{"compound": "SrCu₃O₄", "space_group": "P4/mmm, no. 123", "system": "neutral Ar interstitial, 32-atom cell", "method": "HSE12s", "net spin moment of the cell [μB]": 12, "largest spin moment on one atom [μB]": 0.812}
{"compound": "barium disilicide", "space_group": "P4₃32, no. 212", "system": "Si-site Cr, 1 in 16", "method": "TM", "remark": "doubtful", "net spin moment of the cell [μB]": 4.041}